Calculated properties

1. 4H-silicon carbide, vanadium-for-silicon substitution adjacent to hydrogen at an interstitial site, 4H polytype, charge +2, C3v symmetry, local vibrational mode: the only one found about its light atoms, mainly a stretch of C-H: r2SCAN meta-GGA (remark: further local modes may be missing) mode kinetic energy fraction on the defect H 0.94, kinetic energy fraction of the mode localized on a C neighbor at 1.09 Å from the defect H 0.06, angle between the c axis and the displacement of the defect H atom 1 degrees
2. wurtzite GaN (P63mc), In on Ga's site next to interstitial H, charge -1, Cs symmetry, local vibrational mode: the 3rd highest of 3: r2SCAN meta-GGA mode kinetic energy fraction on the defect H 0.94, angle between the c axis and the displacement of the defect H atom 8 degrees
3. monoclinic HfO2 (P21/c), C on O's site next to Si on Hf's site, charge +2, at a 3-fold site of O, C1 symmetry, local vibrational mode: the 2nd highest of 2: r2SCAN meta-GGA (remark: may lie within the host's longitudinal optical band) mode kinetic energy fraction on the defect C 0.50, squared amplitude of the normalised mass-weighted eigenvector on one O atom at a distance of 1.43 Å from the defect C 0.29, mode kinetic energy fraction on the defect Si 0.08
4. alpha-quartz silica, vacancy on the oxygen sublattice adjacent to hydrogen at an interstitial site, charge -1, C1 symmetry, local vibrational mode: the 2nd highest of 2, in a phonon gap: r2SCAN meta-GGA mode kinetic energy fraction on the defect H 0.32, modal KE fraction (nearby O, higher value of 2) 0.26, modal KE fraction (nearby Si, higher value of 2) 0.12, fraction of the mode's kinetic energy on a nearby O atom (smaller contribution of 2 such atoms) 0.10, fraction of the mode's kinetic energy on a nearby Si atom (smaller contribution of 2 such atoms) 0.07, kinetic energy fraction of the mode localized on a Si neighbor at 1.53 Å from the defect H 0.02
5. c-silicon, boron substitutional adjacent to an indium substitutional, charge 0, C3v symmetry, local vibrational mode: the only one, 2-fold degenerate: r2SCAN meta-GGA (remark: the structure may be metastable in r2SCAN; the ground state's spin is unsure) mode kinetic energy fraction on the defect B 0.79, kinetic energy fraction of the mode localized on a Si neighbor at 2.03 Å from the defect B 0.07, kinetic energy fraction of the mode localized on the larger contributor of the 2 Si neighbors at 2.04 Å from the defect B 0.07, lesser of the fractional contributions to the mode kinetic energy from the 2 Si neighbours 2.04 Å away from the B of the defect 0.06
6. alpha-alumina, germanium-for-aluminum substitution adjacent to hydrogen at an interstitial site, charge -2, C3 symmetry, local vibrational mode: the 2nd highest of 2, a bend or wag of H across its bonds to Ge and Al, 2-fold degenerate: r2SCAN meta-GGA mode kinetic energy fraction on the defect H 0.93
7. beta-silicon nitride, magnesium-for-silicon substitution adjacent to a vacancy on the nitrogen sublattice, charge +1, Cs symmetry, local vibrational mode: the 2nd highest of 2, mostly of atoms other than the defect's Mg: r2SCAN meta-GGA (remark: may lie within the host's longitudinal optical band) proportion of the vibrational mode's kinetic energy carried by an N neighbour 1.91 Å away from the Mg of the defect (greater share of 2 such neighbours) 0.35, mode kinetic energy fraction on N at 1.91 Å from the defect Mg atom (lower value of 2 such neighbors) 0.32, squared amplitude of the normalised mass-weighted eigenvector on one N atom at a distance of 1.92 Å from the defect Mg 0.03